Within B2GP-PLYP-D3(BJ)//ωB97X-D3(BJ), gas-phase RuF(CO) fragmentation yielding RuF and CO (remark: not checked against measurements) is found to have a bond dissociation energy at 0 K of 2.11 eV. The etch step (*Si)2(*SiCl)SiCl + HCl(g) → (*Si)2SiCl2 + *SiHCl (HCl breaking the Si-Si dimer bond; biaxially strained by -2%) on Si(100)-(2×1), with one Cl on each dimer atom (1.14 nm² cell) was studied in HSE06-D3(BJ)//r2SCAN+rVV10 with a ωB97M-V cluster correction (remark: not checked against measurements), where its adsorption energy of the pre-reaction complex (negative if exothermic) equals -0.16 eV and its reaction energy ΔEr (product relative to isolated reactants) equals 0.09 eV. Interstitial Li in 1T-HfS2 in P-3m1 was studied in r2SCAN+rVV10 with HSE06 band edges + a hydrogenic model with r2SCAN's band mass (remark: a lower state may be missing), where its ε(+/0) − Ev equals 1.83 eV and its Ec − ε(+/0) equals 0.02 eV. Within PBE0-D3(BJ) on r2SCAN+rVV10 geometries, the reaction Si-H + H2 → Si-H + H2 of one molecule with one Si-H bond in amorphous SiN:H containing 20 at.% hydrogen (modeled as Si44N62H26) (for a single site chosen for its low-energy product, bond length 1.47 Å, the Si under attack bound to 1 H and 3 N and the departing H to 1 Si) (remark: the same calculation in r2SCAN+rVV10 missed its lab check on reaction energies; the glass is a bond-switching model; an exchange, so it measures only a rearrangement of the glass) is found to have a reaction energy E_rxn (w.r.t. the isolated molecule and bare glass, by-product outgassed, negative if downhill) of 0.00 eV. Within RPBE, Al at the Σ7 (111) twist grain boundary in fcc Cu (one solute atom per 1.16 nm²) (remark: the same calculation in r2SCAN missed its lab check) is found to have an E_seg at the most favorable segregation site, relative to a substitutional site in bulk Cu (negative if bound) of -0.05 eV. Within r2SCAN + spin-orbit coupling, BaCdGe in P63/mmc, No. 194 (after r2SCAN structural relaxation) (remark: its Fermi surface is small, so slight doping could change this greatly) is found to have a G/A (ballistic) across (0001) of 0.0220 ×10¹⁵ S/m², a G/A (ballistic) across (10-10) of 0.0410 ×10¹⁵ S/m², a G/A (ballistic) across (11-20) of 0.0413 ×10¹⁵ S/m² and a G/A (ballistic) across (10-11) of 0.0389 ×10¹⁵ S/m². Al on Si's site next to interstitial H in alpha-quartz SiO2 in P3221 (charge 0, C1 symmetry) was studied in HSE06 at r2SCAN's lattice, where its H–O bond length at the defect equals 0.976 Å and its H···A distance (A = nearest acceptor faced by the defect H, here O) equals 2.189 Å. The reaction HfCp(OMe)3 → Hf(C5H5)(OMe)2* + OMe* (with one of the surface's OH pulled off it and onto the Hf, so that the unit has no bond to the surface; HfCp(OMe)3 = (cyclopentadienyl)trimethoxohafnium) on Cu native-oxide surrogate, Cu2O(100) with 5.6 bridging OH per square nanometer (slab cell with a surface area of 1.43 nm²) was studied in HSE06-D3(BJ)//r2SCAN+rVV10 (remark: r2SCAN+rVV10 missed its lab check on barriers), where its activation energy from the adsorbed state equals 0.57 eV and its energy of the transition state with respect to the separated reactants equals -0.75 eV. Within HSE06 on r2SCAN geometries, an O atom (bonded to 1 In, 1 Ga and 1 Zn at 1.81 to 2.03 Å) in amorphous InGaZnO4 of low density (4.75 g/cm³) (defect-free, quenched sample 1) (remark: such values missed their lab check; a learned potential made the glass) is found to have a C_Q(¹⁷O) of 3.86 MHz. An H atom (neighbours Zn at 1.81 Å (which has 4 O), In at 2.05 Å (5 O); nearest O at 2.29 and 2.46 Å) with the most spin in its sphere at interstitial H (charge 0; as H on metal; nearest metals Zn at 1.8 Å, In at 2.0 Å, Zn at 2.8 Å, Zn at 2.9 Å and Zn at 3.0 Å) in amorphous In-Zn mixed oxide with a molar In-to-Zn ratio of 1:5 was studied in DFT (r2SCAN) (remark: a learned potential made the glass; the structure isn't a minimum in HSE06; this form is never the stable one in HSE06), where its local s spin magnetization inside the PAW sphere equals 0.218 electrons. the complex formation equilibrium NH3 + [Ru(NH3)2(H2O)4]²⁺ ⇌ [Ru(NH3)3(H2O)3]²⁺ + H2O in aqueous medium was studied in ωB97M-V/SMD//B3LYP-D4 with 12 explicit outer waters plus a DLPNO-CCSD(T) correction found without them (remark: the same calculation in ωB97M-V/SMD missed its lab check; the method's mean absolute error on like measurements is 2.3 log units), where its binding constant expressed as log10 K at 25 °C equals 6.6. TiF2/C54-TiSi2(111) (Si-terminated) was studied in r2SCAN+rVV10//rev-vdW-DF2 (remark: the same calculation in rev-vdW-DF2 missed its lab check), where its formation energy (reference species: Ti(s), HF(g), H2(g)) equals -3.76 eV. the gas-phase dissociative ionization e⁻ + Zn(OEt) → Zn⁺ + OEt + 2 e⁻ was studied in ωB97M-V//ωB97X-D3(BJ) (remark: not checked against measurements; a structure keeps a stray imaginary mode), where its thermochemical threshold at 0 K equals 10.49 eV. Within DFT (r2SCAN), the asymmetric 70° intergranular boundary (-1 -4 5 14)/(3 -2 -1 0) in Zn (hcp) (remark: a lower structure may exist; may depend on the cell's size) is found to have an areal excess volume of 0.19 Å and a d_min(Zn-Zn) of 2.43 Å. Ti(NMe2)4 adsorbed on Ir(111), with a quarter layer of O in fcc hollows (2×2) (intact molecule, surface coverage 0.98 nm^-2) was studied in rev-vdW-DF2 (remark: not checked against measurements; partly dissociated, with a bond stretched by over 18%), where its adsorption energy, negative when adsorption is favourable equals -2.48 eV. HfO2 (polar orthorhombic Pca2₁) doped with Gd on 6.25% of the cation sublattice and charge-balanced by vacancies on 1.56% of O sites ((111) film with εxx = εyy = 0% in the film plane, one quasirandom Hf30Gd2O63 supercell, monodomain, index 1 for the long axis, index 3 for the polarization direction relative to fluorite) was studied in DFT-LDA (remark: not checked against measurements), where its d33,f (clamped film, out-of-plane) equals -1.60 pm/V. Within harmonic transition-state theory on optB88-vdW//rev-vdW-DF2, the elementary step Si(CH3)3* + * → Si(CH3)2* + CH3* on Ru(0001) (remark: the same calculation in rev-vdW-DF2 missed its lab check on barriers) is found to have a 200 °C forward rate constant, log10(k/s⁻¹) of 10.6, a 300 °C forward rate constant, log10(k/s⁻¹) of 11.0, a 400 °C forward rate constant, log10(k/s⁻¹) of 11.2 and a log10 of the reverse reaction rate per site in s⁻¹ at unit coverages and 300 °C of 6.6. Within DFT-LDA, wurtzite-structure GaN with an overall cation-site Sc fraction of 50% and the dopants filling adjacent cation layers along c in turn (σ = 0, Ga24Sc24N48 supercell) (remark: not checked against measurements) is found to have an open-circuit LA velocity along c, vL^D of 7.34 km s⁻¹. perovskite SrTiO3 with 1 Al for Ti and 1 F for O in 4 formula units (lowest arrangement found, stress-free, space group P4, pseudocubic axes a ≤ b ≤ c) was studied in r2SCAN+rVV10 (remark: not checked against measurements), where its lattice parameter a equals 3.853 Å, its cell parameter along the b axis equals 3.853 Å, its lattice constant c equals 3.913 Å, its Vf.u. equals 58.09 Å³ and its mean metal–anion–metal bridging angle between octahedra equals 175.1 °. Within harmonic transition-state theory on r2SCAN+rVV10//rev-vdW-DF2, the reaction cyclo[CH2CH2CH2CHCHCH]* → chd* + H* on Si-terminated tetragonal MoSi2(112) (chd: 1,3-cyclohexadiene) (remark: the same calculation in rev-vdW-DF2 missed its lab check on barriers; the barrier may be too low, as DFT didn't follow the whole path) is found to have a 200 °C forward rate constant, log10(k/s⁻¹) of 5.0, a 300 °C forward rate constant, log10(k/s⁻¹) of 6.6, a 400 °C forward rate constant, log10(k/s⁻¹) of 7.7 and a log10 of the reverse reaction rate per site in s⁻¹ at unit coverages and 300 °C of 2.8. Within LAK on r2SCAN geometries, an In atom (bonded to 5 O; 3.08 Å from the defect) at interstitial H (charge -1; as H on metal; nearest metals Zn at 1.7 Å, Zn at 1.7 Å, Ga at 2.8 Å, Zn at 3.0 Å and In at 3.1 Å) in a-InGaZnO (In:Ga:Zn = 5:1:6) (remark: such values missed their lab check, which had only other elements; a learned potential made the glass; usually not the lowest form at this charge) is found to have a ¹¹⁵In C_Q of -197 MHz. A free-standing 1.76 nm thick (11-20) film of TaN in P-6m2 (12 atomic layers, 300 K, current along [1-100]) was studied in RPBE on rescaled r2SCAN geometries (remark: not checked against measurements), where its ballistic conductance per unit width equals 2.42 G₀/nm, its ballistic conductance per unit area equals 0.106 ×10¹⁵ S/m², its ballistic conductance per area normalized to the bulk value equals 2.55, its relative conductivity σ/σ_bulk (constant-τ approximation, same τ for both) equals 1.56 and its percentage of ballistic conductance carried by majority-spin electrons equals 64 %. Within scalar-relativistic Hartree-Fock, an isolated He⁰–Ge⁰ atom pair (lowest electronic state found, relative to the separated-atom limit) (remark: not checked against measurements) is found to have an interatomic potential energy U(r) at r = 0.3 Å of 536.9 eV, an interatomic potential energy U(r) at r = 0.35 Å of 369.4 eV, an interatomic potential energy U(r) at r = 0.4 Å of 266.1 eV, an interatomic potential energy U(r) at r = 0.45 Å of 198.7 eV, an interatomic potential energy U(r) at r = 0.5 Å of 151.9 eV and an interatomic potential energy U(r) at r = 0.6 Å of 91.55 eV. The reaction O-H* + HfCp(NMe2)3 → O-Hf(C5H5)(NMe2)2* + HNMe2 (HfCp(NMe2)3 = (cyclopentadienyl)tris(dimethylamido)hafnium) on amorphous TiO2 with 4.1 OH per nm² (1.46 nm² cell) was studied in r2SCAN+rVV10 (remark: one patch of a glass that a learned potential made), where its length of the new Hf-O bond in the product equals 2.42 Å. NH2(ads) on O-precovered Rh(111) with an O areal density of 9.9 × 10^14 cm⁻² (lateral cell area: 1.01 nm²) was studied in r2SCAN+rVV10//rev-vdW-DF2 (remark: the same calculation in rev-vdW-DF2 missed its lab check on clean surfaces; the layer rearranges into a higher form than its reference, and a lower one may exist; the search may have missed a lower arrangement of the layer; the slab's lower magnetic state isn't used), where its formation energy relative to NH3(g) and H2(g) equals 0.03 eV and its adsorption energy difference from the bare surface (positive if weaker) equals 0.61 eV. Within RPBE on r2SCAN+rVV10 geometries, a shorted capacitor of tetragonal (P4mm) PbTiO3 (001) between RuO2-ended SrRuO3(001) electrodes (21 cation planes thick, ending in PbO, cubic perovskite SrRuO3 strained to fit the film, abrupt single-domain model) (remark: the same calculation in HSE06 missed its lab check; carriers spilled into the film in r2SCAN+rVV10, so barriers and fields reflect a pinned band edge, not the interface) is found to have a φBn at the interface where P points from the electrode into the film of 1.13 eV, an electron Schottky barrier height with polarization pointing toward the interface of -0.15 eV, a depth of the valence-band maximum below the electrode Fermi level (P away from the interface) of 0.61 eV and a p-type Schottky barrier with polarisation pointing towards the interface of 1.89 eV. a slab model of the monoclinic Hf0.5Zr0.5O2 (001) surface (P21/c, free-standing, 6 cation layers) (alternating Hf/Zr planes, (1×2) surface cell, no adsorbates) was studied in r2SCAN on r2SCAN+rVV10 geometries (remark: not checked against measurements), where its surface energy γ (mean of both faces) equals 1.6 J m⁻², its energy measured from that of the bulk P21/c monoclinic structure equals 439.2 meV per cation, its relative energy of the parent bulk polymorph, referenced to bulk monoclinic P21/c equals 0.3 meV per cation and its absolute difference in E_vac between the top and bottom surfaces equals 0.01 eV. Within transition-state theory on optB88-vdW//r2SCAN+rVV10, the reaction O-H* + Hf(NMe2)4 → O-Hf(NMe2)3* + HNMe2 (Hf(NMe2)4 = tetrakis(dimethylamido)hafnium) on a-HfO2 (6.7 OH/nm²) (1.19 nm² slab cell, gas phase at 10 Pa) (remark: not checked against measurements; one patch of a glass that a learned potential made; with estimated vibrations) is found to have an Arrhenius-form activation energy for release of the gaseous product from the surface at 250 °C of 0.87 eV and a log10 of the first-order rate constant for desorption of the gaseous product in s⁻¹ at 250 °C of 10.8. A Ga atom (bonded to 5 O; 3.82 Å from the defect) at an O vacancy (charge +2; the missing O was bonded to 4 In; nearest metals In at 2.4 Å, In at 2.6 Å, In at 2.6 Å, In at 2.7 Å and Ga at 3.8 Å) in a-InGaZnO (In:Ga:Zn = 3:2:1) was studied in HSE06 on r2SCAN geometries (remark: such values missed their lab check; a learned potential made the glass; the sign means little, as η is near 1), where its C_Q(⁷¹Ga) equals -21.6 MHz. an isolated Si⁰–W⁰ atom pair (lowest-lying state found, unrestricted orbitals) was studied in scalar-relativistic LDA (remark: unlike r2SCAN's), where its net number of unpaired electrons at 1 Å equals 0.00, its net number of unpaired electrons at 1.3 Å equals 2 and its net number of unpaired electrons at 2.2 Å equals 2. Within DFT (r2SCAN), the recoil ejection of F from the surface of H-terminated Si0.5Ge0.5(100)-(2×1) (one H per dimer atom) after addition of 0.8 HF per nm² (F atom 0.76 Å below the topmost atom, with 1 F-Si bond to the surface, recoil along the outward surface normal, 1.22 nm² cell, 0 K) (remark: Bader's method divides the host's own bonds unreliably) is found to have an average QTAIM charge of the Si atoms directly bonded to it before the impulse of 1.46 e. the aqueous cleavage of the B-N bond of B(OH)2-NHBH2 (a cluster model of boron nitride) by water (helped by H3PO4) (1 M etchant, 3 more waters treated explicitly, associative channel) was studied in ωB97M-V/C-PCM//B3LYP-D4 (remark: this method missed its lab check), where its Gibbs free energy barrier at 25 °C (largest rise from the reactants or any preceding minimum) equals 88.2 kJ/mol and its log10 of the Eyring rate constant per bond (s⁻¹) at 25 °C and 1 M etchant equals -2.7.